Ti4AuGaC2 in P-6m2, no. 187 / OFR2 (remark: doubtful: it includes the strain energy of another functional's geometry) / formation energy from the elements -0.80 eV per atom